First-principles data

In2BNAs2 in Imm2 / DFT (r2SCAN) / volumetric mass density 5.601 g/cm3 / avg. NN distance rNN 2.173 Å / length of lattice vector a 2.728 Å / cell parameter along the b axis 3.862 Å / length of lattice vector c 22.75 Å / avg. NN distance at the N site (2 neighbors) 1.504 Å
RuAl2 in Fddd, +2.4% uniaxial strain along [010] / DFT (r2SCAN) / E_strained − E_unstrained 7.336 meV atom⁻¹ / uniaxial stress σ (positive in tension) 6.906 GPa
ZnHgSSe in No. 156, -3% (10-10) biaxial strain / hybrid DFT (HSE06) / atomic volume 23.8 Å³/atom
Li9BiSb2 in Immm, -0.75% biaxial strain in the (001) plane / DD-r2SCANH / calculated minimum direct energy gap 1.568 eV
TaTiW2 in No. 225 / DFT (r2SCAN) / density of states within about 0.2 eV of the Fermi energy 1.135 states/eV per atom / mean carrier speed at the Fermi energy 5.539 10⁵ m/s / polycrystalline shear modulus in the Voigt-Reuss-Hill approximation 61.64 GPa / Hill-averaged Young's modulus 169.6 GPa / C11 308.2 GPa / C12 186.2 GPa
BaSbAs2 in No. 12, +6.75% shear deformation between [010] and [100] / PET-OMAD-S (machine-learned potential) / E_strained − E_unstrained 11.02 meV atom⁻¹ / shear stress 1.782 GPa
NbAl3 in Pm-3m / hybrid DFT (HSE06) (remark: doubtful: it includes the strain energy of another functional's geometry) / enthalpy of formation -0.32 eV per atom; vs measured: NbAl3 (I4/mmm): formation enthalpy = -28.4 kcal/mol (298 K)
NiPtAgCuRu4 in Pmm2 / DFT (LDA) / density of states within about 0.2 eV of the Fermi energy 1.605 states/eV per atom
C18H10F3NO6S4 in No. 2, P = 2 GPa / rVV10 (remark: doubtful) / harmonic average of the effective mass of holes over crystal directions 3.861 m₀
In5MnPt6 in Immm / DFT (PBEsol) / magnetic moment per atom 0.35 μ_B/atom
PdPtNi2Si4 in No. 1, P1-ordered, unlike-pair fraction 33% / hybrid DFT (HSE06) (remark: doubtful: it includes the strain energy of another functional's geometry) / enthalpy of formation -0.62 eV per atom
C17H22B10 in P-1 / r2SCAN+D3(BJ) (remark: doubtful: the cell isn't fully relaxed) / calculated energy gap 2.11 eV
Cu2Ni in No. 63 / DFT (PBEsol) / atomic volume 10.9 Å³/atom
Fe4PtNi in P6/mmm / r2SCAN+rVV10 / magnetic moment per atom 2.02 μ_B/atom
Cu2CdSnSeTe3 in No. 8 / MACE-MPA-0 (machine-learned potential) / atomic volume 29.7 Å³/atom
Ti2Cu3 in P4/nmm, +1.12% shear strain between [100] and [001] / hybrid DFT (HSE06) / density of states within about 0.2 eV of the Fermi energy 0.291 states/eV per atom / spin polarization around the Fermi energy -1.25 % / maximum site-projected spin moment 0.473 μ_B / E_strained − E_unstrained 0.473 meV atom⁻¹ / shear stress 0.944 GPa
C4H6N2Te2Ge in No. 59 / r2SCAN+D3(BJ) (remark: without LO-TO splitting) / ω_max(Γ) 3160 cm^-1
Ga2B2N3P in R3m / DFT (PBEsol) / harmonic average of the effective mass of holes over crystal directions 0.394 m₀
InBi2 in P6/mmm, -0.8% uniaxial strain along [1-100] / DFT (PBEsol) (remark: doubtful) / mean carrier speed at the Fermi energy 10.33 10⁵ m/s
Sc5Co4In in No. 123 / SevenNet-l3i5 (machine-learned potential) / polycrystalline shear modulus in the Voigt-Reuss-Hill approximation 26.05 GPa / Hill-averaged Young's modulus 71.33 GPa / C11 148.7 GPa / C12 73.05 GPa / C13 66.49 GPa / C33 116.3 GPa
ordered In0.25Sc0.75N in No. 44, using the GaSc3N4 cell parameters / GAM / electron effective mass 0.66 m₀
TaNbInGe in No. 164 / DFT (LDA) (remark: doubtful: it includes the strain energy of another functional's geometry) / enthalpy of formation 0.10 eV per atom
Cd2Sn2STe3 in No. 47 / AM05 / atomic volume 27.2 Å³/atom
MnFe3Co2Ni2 in No. 38, P = 5 GPa / DFT (PBEsol) (remark: doubtful) / longest Fe–neighbour distance in the first coordination sphere 2.475 Å / change in cell volume -2.409 %
Ti2CoIrGe2 in No. 26 / PET-OMat-S (machine-learned potential) / enthalpy of formation -0.67 eV per atom
MnPt3Ni4 in No. 123, +1% (001) biaxial strain / HSE12s (remark: not the ground state) / density of states within about 0.2 eV of the Fermi energy 0.294 states/eV per atom / spin polarization around the Fermi energy -32.86 % / maximum site-projected spin moment 4.067 μ_B
Sn2In2Te5 in No. 164, P-3m1-ordered, unlike-pair fraction 0% / MACE-MPA-0 (machine-learned potential) (remark: doubtful: it includes the strain energy of another functional's geometry) / enthalpy of formation -0.29 eV per atom
MoSeTe in No. 6, -1% (001) biaxial strain / MS1 / density of states within about 0.4 eV of the Fermi energy 0.264 states/eV per atom
FeCo4Ni3 in No. 25 / DFT (PBEsol) / magnetic moment per atom 1.35 μ_B/atom
Mo5Cu3Ni2 in Cm, at 10 GPa / DFT (r2SCAN) / atomic volume 12.9 Å³/atom
C10H8Cl2CuI2N2 in P-1, +1.5% uniaxial strain along [100], other dimensions held / optB88-vdW / harmonic average of the effective mass of holes over crystal directions 2.130 m₀ / maximum site-projected spin moment 0.473 μ_B
In7N2P5 in No. 119 / DFT (r2SCAN) / volumetric mass density 5.220 g/cm3 / avg. NN distance rNN 2.412 Å / length of lattice vector a 4.012 Å / length of lattice vector c 39.01 Å / avg. NN distance at the In site (4 neighbors) 2.449 Å